Calculated properties

formula; symmetry; system; method; remark; result
m-zirconium(IV) oxide; -; substitutional Ge impurity at the Zr site next to interstitial O (Ge_Zr–Oᵢ), charge +1, spin 1/2, about C1 symmetry, nucleus: O with 1 Ge at 1.86 Å and 2 Zr at 2.08 to 2.19 Å, 3.33 Å from the atom with the most spin; PBEsol on HSE06 geometries; -; "isotropic ¹⁷O HFCC -8.71 MHz; ¹⁷O anisotropic HFCC A_aniso (A∥ = A_iso + 2A_aniso) -10.9 MHz; ¹⁷O quadrupole coupling constant -3.58 MHz; atomic spin population (Voronoi partitioning) 0.068 electrons"
α-aluminum(III) oxide; R3̄c, #167; substitutional F impurity at the O site next to a substitutional Ge impurity at the Al site (F_O–Ge_Al), charge +1, spin 1/2, about C1 symmetry, nucleus: O with 3 Al at 1.86 to 1.96 Å and 1 Ge at 1.91 Å, 1.91 Å from the atom with the most spin; PBEsol on HSE06 geometries; this charge is never the stable one; "isotropic ¹⁷O HFCC -97.2 MHz; ¹⁷O anisotropic HFCC A_aniso (A∥ = A_iso + 2A_aniso) -19.2 MHz; atomic spin population (Voronoi partitioning) 0.118 electrons"